1. TiVO4 in C2/m, (001) surface, 12.3 Å film: AM05 (remark: doubtful: it includes the strain energy of another functional's geometry) surface energy per unit area 0.7 J m-2
2. cherepanovite (RhAs), (100)-oriented surface, 11.2 Å film: LDA (remark: doubtful: it includes the strain energy of another functional's geometry) surface energy per unit area 1.9 J m-2
3. LaAuSn(110) slab in F$\bar{4}$3m, 12.2 Å film: r2SCAN surface energy per unit area 1.1 J m-2
4. Nb$_{5}$W$_{4}$Mo(110) slab in P4/mmm, 9.1 Å film: vdW-DF2 (remark: doubtful: it includes the strain energy of another functional's geometry) surface energy per unit area 2.2 J m-2
5. IrB(100) slab in Cmcm, 8.1 Å film: PBEsol surface energy per unit area 2.6 J m-2
6. La$_{4}$Sn$_{2}$O(100) slab in I4/mmm, 4.8 Å film: PBEsol surface energy per unit area 0.9 J m-2
7. RaAg$_{2}$SnSe$_{4}$(100) slab in I222, 10.5 Å film: PET-MAD-S 1.6 (machine-learned potential) (remark: doubtful: the cells may differ in a second way, such as a distortion that only some of them made, so their differences needn't come from the stated change) surface energy per unit area 0.4 J m-2
8. Fe$_{4}$ZnGa(100) slab in C2/m, 10.5 Å film: r2SCAN surface energy per unit area 2.4 J m-2
9. Ra$_{2}$LuMoO$_{6}$(110) slab in Fm$\bar{3}$m, 5.9 Å film: HSE06 (remark: doubtful: it includes the strain energy of another functional's geometry) surface energy per unit area 1.1 J m-2
10. B$_{2}$PAs(110) slab in I$\bar{4}$2d, 9.8 Å film: PET-OMat-S (machine-learned potential) surface energy per unit area 1.7 J m-2
11. AuCoS$_{2}$(10$\bar{1}$0) slab in R$\bar{3}$m, 3.8 Å film: PET-OMat-S (machine-learned potential) surface energy per unit area 0.7 J m-2
12. MoRu3Al2 in P4/mmm, (110) surface, 6.3 Å film: HSE06 (remark: doubtful: it includes the strain energy of another functional's geometry) surface energy per unit area 2.7 J m-2
13. Sr$_{6}$Rh$_{2}$Ag(11$\bar{2}$0) slab in P$\bar{3}$1m, 3.7 Å film: r2SCAN surface energy per unit area 0.6 J m-2
14. Y4C2Te in R-3m, (11-20) surface, 3.7 Å film: PET-MAD-S 1.6 (machine-learned potential) surface energy per unit area 0.8 J m-2
15. InGaAsSb in P4mm, (110) surface, 8.1 Å film: MACE-MPA-0 (machine-learned potential) surface energy per unit area 0.2 J m-2
16. In$_{4}$AlP$_{5}$(100) slab in I$\bar{4}$m2, 6.1 Å film: PET-OMAD-S (machine-learned potential) surface energy per unit area 0.8 J m-2